Simulation summary

* F_N substitutional defect near the Al₂O₃/GaN(0001) interface, 0.4 Å into the GaN from interface 1, the Ga face, (0001), of GaN against Al2O3: HISS (remark: one site in one model; one charge is only metastable; includes a wider rearrangement of the stack; the same calculation in HSE06 missed its lab check) 0/-1 trap level above the GaN valence band edge 4.38 eV
* zinc blende Si₀.₅Ge₀.₅ (F-43m), O interstitial next to P replacing Ge (Oᵢ–P_Ge), an ordered alloy, charge 0, spin 1/2, about Cs symmetry, nucleus: Si with 4 Ge at 2.40 to 2.41 Å, 5.94 Å from the atom with the most spin, mean of 2 alike: PBEsol on HSE06 geometries (remark: this charge is never the stable one; probably depends on the cell's size; sensitive to the k-mesh) integrated spin magnetization in the atom's Voronoi volume 0.014 electrons
* vitreous Al₃O₃N, reaction Al-N + H2 → Al-H + H-N of one molecule with one Al-N bond, at one 1.89 Å bond picked as typical, with the attacked Al bonded to 1 O and 3 N, and the leaving N to 4 Al at angles of 82°, 88° and 114° to the bond, with the molecule beside it, before it reacts: r²SCAN+rVV10 (remark: a learned potential made the glass) Al–N distance for the scissile bond (attacked to departing atom) 1.93 angstrom, d(Al–H) between the attacked atom and the attacking atom from the molecule 2.01 angstrom, d(H_attacking–H_transferred) 0.74 angstrom, distance between the leaving N and the transferred H 2.03 angstrom
* Pt(111)/Pca2_1-Hf₀.₅Zr₀.₅O₂(111)/Pt(111) junction in short circuit, 6 cation planes thick, ordered alloy, fcc Pt strained to fit the film, abrupt single-domain model, polarization counted from cubic fluorite, with Nb in place of all the outermost cations and 1/2 O added for each outermost cation at its top interface, polarized toward the top interface, at the interface that the polarization points away from: r²SCAN+rVV10 (remark: not checked against measurements; an electrode reconstructed; the film became distorted at an interface) surface density of contacts between the film's O and the electrode's Pt 6.6 per nm², shortest contact distance between film O and electrode Pt atoms 2.01 angstrom, average contact length d_avg from oxygen in the film to platinum in the electrode 2.12 angstrom, surface density of contacts between the film's Hf and the electrode's Pt 13.3 per nm², shortest contact distance between film Hf and electrode Pt atoms 3.05 angstrom, average contact length d_avg from hafnium in the film to platinum in the electrode 3.45 angstrom
* inward diffusion of H at the ferromagnetic Co(0001) surface, the most weakly bound atom of an adsorbed layer of 10.5 H atoms/nm² (5 per cell), with the others left on the surface, from its most stable site on the surface to that up to 2.15 Å deep: rev-vdW-DF2 (remark: not checked against measurements) effective barrier for the overall process, ZPE not included 0.83 eV, ZPE(TS) − ZPE(IS) 0.02 eV, frequency prefactor evaluated at 300 °C 9.5e+12 s⁻¹
* clean Rh(111) surface, band of the Hf-Cl stretch of Cl bonded to Hf (one mode per cell) at the reacting site after the step HfCl4 → HfCl3* + Cl*, 1.0 nm² cell: r²SCAN+rVV10 (remark: not checked against measurements; noisy force constants; the product may have lower forms) infrared band strength per cell for out-of-plane polarisation 21 km/mol
* hydroxylated α-cristobalite SiO₂(101) (single silanols, 4.9 OH/nm²), band of the rock of CH2 bonded to C and N (mixed with the rock of CH3 bonded to C; the 2nd highest in wavenumber of 3 such; one mode per cell) at the reacting site after the step O-H* + Hf(NEt2)4 → O-Hf(NEt2)3* + HNEt2, 1.6 nm² cell: r²SCAN+rVV10 (remark: not checked against measurements; the product may have lower forms) infrared band strength per cell for out-of-plane polarisation 0.2 km/mol
* Li/B co-doped zinc-blende ZnO (25% Li and 25% B, as fractions of cation sites), stress-free, one quasi-random Zn24Li12B12O48 cell: PBEsol (remark: the same calculation in HSE06 missed its lab check) theoretical band-gap energy (counting any defect levels) 1.50 eV
* cubic BeSe (beryllium selenide) (F-43m), in shear on (111) along [-1-12], other stresses relaxed: r²SCAN bond distance r_Be–Se (bond with the largest elongation, shear strain 0%) 2.238 angstrom, bond distance r_Be–Se (bond with the largest elongation, shear strain 1.4%) 2.238 angstrom, bond distance r_Be–Se (bond with the largest elongation, shear strain 3.5%) 2.239 angstrom, bond distance r_Be–Se (bond with the largest elongation, shear strain 7%) 2.244 angstrom, bond distance r_Be–Se (bond with the largest elongation, shear strain 10.5%) 2.253 angstrom, bond distance r_Be–Se (bond with the largest elongation, shear strain 14%) 2.267 angstrom
* Os (P63/mmc), Na migration by the vacancy mechanism, on Os's site, paired with a vacancy of Os: r²SCAN Q_Bader(Na), lowest-energy state 0.74 e, Na magnetic moment in the lowest-energy configuration 0 μB, relaxation volume in the lowest-energy state -1.5 Å3, minimum Na-Os distance in the ground state 2.66 angstrom
* cubic RuAl (ruthenium aluminide) (Pm-3m), randomly distributed substitutional Zn on Ru sites, 2.8 per 100 lattice sites, or 6% of the Ru sites, atoms at rest, averaged over directions: PBEsol + Kubo-Greenwood ρ_res 17.3 micro-ohm cm, residual electrical resistivity normalized by defect concentration 6.1 μΩ cm per % of sites
* adsorbed Os monomer on clean α-Al₂O₃(0001): transition-state theory on HSE06//r²SCAN+rVV10 with r²SCAN+rVV10's prefactor (remark: the same calculation in r2SCAN+rVV10 missed its lab check on barriers) hopping rate per path in the easiest direction at 25 °C 1.8e+06 s⁻¹, hopping rate per path in the easiest direction at 100 °C 3.1e+07 s⁻¹, hopping rate per path in the easiest direction at 250 °C 8.3e+08 s⁻¹, hopping rate per path in the easiest direction at 400 °C 5.1e+09 s⁻¹
* TaI₅ on the C₂H₅-modified Al₃Ta(110) slab (aluminum termination, initial C₂H₅ surface density 5.0 per nm²), 1.4 nm² cell: rev-vdW-DF2 longest tantalum-iodine bond length in the adsorbate 2.72 angstrom
* HCOOH* → CHOH* + O* on Mo(110) precovered with 5.3 I/nm², 1.12 nm² cell: RPBE//rev-vdW-DF2 (remark: the reactant is unbound in this method, so this means little) activation energy from the adsorbed reactant 0.04 eV
* B diffusion toward the bulk at the tetragonal WSi₂(112) surface with Si termination, 1.2 B atoms/nm², from its most stable site up to 2.15 Å deep to that 2.15 to 4.3 Å deep: BEEF-vdW + harmonic transition-state theory on rescaled rev-vdW-DF2 geometries and vibrations (remark: not checked against measurements; a lower route may have been missed; the saddle leads to a state with a displaced host atom) common logarithm of the first-order rate constant (s⁻¹) at 200 °C -0.2, common logarithm of the first-order rate constant (s⁻¹) at 300 °C 2.1, common logarithm of the first-order rate constant (s⁻¹) at 400 °C 3.7
* gas-phase silyl group transfer between VOCl₃ and SiH₂Cl₂ producing VO(SiHCl₂)Cl₂ and HCl: PBE0-D3(BJ)//ωB97X-D3(BJ) (remark: not checked against measurements; a species has a lower, rearranged form) molar reaction enthalpy ΔrH at T = 298 K 99.0 kJ mol⁻¹
* t-phase Hf₀.₇₅Zr₀.₂₅O₂ (P42/nmc) with 3.12% Ca (cation-site basis) and 1.56% compensating O vacancies (O-site basis), stress-free, one quasi-random Hf23Zr8CaO63 cell: r²SCAN (remark: the same calculation in r2SCAN+rVV10 missed its lab check) E − E_Pca2_1 48.2 meV per formula unit
* rutile GeO₂ (P42/mnm) with a 4.17% Sb fraction on the Ge sublattice (1.5×10²¹ cm⁻³), periodic array of neutral dopants, at the undoped r2SCAN lattice, no spin-orbit coupling: r²SCAN (remark: the same calculation in HSE06 missed its lab check) theoretical Δ(EC − EV) on doping for the host-like band edges -0.046 eV
* the sublimation In2(C8H15N2)2(Me)4(s) → In2(C8H15N2)2(Me)4(g) (C8H15N2 has SMILES CC(C)(C)N=C1CCC[N-]1), molecular crystal, space group P21/c, 4 formula units per primitive cell, hypothetical packing copied from the Al analogue: rev-vdW-DF2 (remark: this method missed its lab check on differences between like compounds; the real compound may be bridged, and far less volatile; this functional's sublimation energies depend on the pseudopotentials) static energy of sublimation ΔE_sub, phonons and molecular vibrations excluded 141.5 kJ mol⁻¹, sublimation enthalpy at 298 K from the static energy with a −2RT correction 136.5 kJ mol⁻¹, negative of the intermolecular contribution to the lattice energy (−U_inter) 149.6 kJ mol⁻¹, molecular relaxation energy (gas-phase minimum minus isolated molecule at its crystal geometry) -8.2 kJ mol⁻¹
* H₂O₂* → OOH* + H* on Ir(111) at an hfac precoverage of 1.9 nm⁻², 1.61 nm² cell, hfac: hexafluoroacetylacetonate: optB88-vdW//rev-vdW-DF2 (remark: the same calculation in rev-vdW-DF2 missed its lab check on clean surfaces' barriers; the barrier may be far too high, as the path may not begin at the reactant's lowest pose; any barrier to entering the layer is left out; only an estimate, as no saddle converged; a reactant or product has no intact minimum; further bonds break past the saddle) transition-state energy relative to the gas-phase reactant -0.22 eV
* [Sn(C₂O₄)(OH)]⁻(aq), distorted trigonal pyramidal, singlet, ligand bound by 2 carboxyl O; ligand, in any protonation state: oxalate: B3LYP-D4/C-PCM with no outer waters bond distance between the tin centre and the carboxyl O donor atom 2.234 angstrom, Sn–OH distance 2.079 angstrom
* Si-substituted wurtzite AlN (cation-site fraction 6.25%) with compensating cation vacancies (cation-site fraction 2.08%), (0001) film at -2% biaxial strain, one quasi-random Al44Si3N48 cell, uniform polarization reversal through the layered hexagonal structure: PBEsol (remark: not checked against measurements) polarization switching barrier 518.9 meV per formula unit, energy offset of the reversed-polarization state from the starting state, without dopant migration -0.2 meV per formula unit, Psp (half the switching charge along c) 145.5 μC cm⁻²
* amorphous indium-zinc oxide (1:5 In:Zn), In atom (with a share of the trapped electrons; neighbours O at 2.09, 2.15, 2.22 and 2.27 Å; nearest metal Zn at 2.61 Å; 2.78 Å from the defect) at interstitial H (charge -1; as a hydroxyl; nearest metals Zn at 2.3 Å, Zn at 2.5 Å, Zn at 2.5 Å, Zn at 2.5 Å and In at 2.8 Å): r²SCAN ΔSCF (remark: not checked against measurements; a learned potential made the glass; it may ionize in a larger cell; metals trap two of the electrons, and in HSE06 such forms are almost never as stable as charge +1; includes a lasting rearrangement of the glass; without the cell's charged background, about 0.2 eV higher per unit of positive charge) XPS chemical shift ΔEb of the In 3d level relative to its mean in the defect-free film -0.75 eV
* neutral hydrolysis in water of the Ge–O bond in the Ge silicate cluster model GeF₃–OSi(OH)₃, 3 further explicit waters, in pure water, an alternative to the lowest path found, associative path: ωB97M-V/C-PCM//B3LYP-D4 (remark: this method missed its lab check) Gibbs free energy of activation ΔG‡ at 25 °C for the greatest climb from the reactants or any previously reached minimum 55.8 kJ mol⁻¹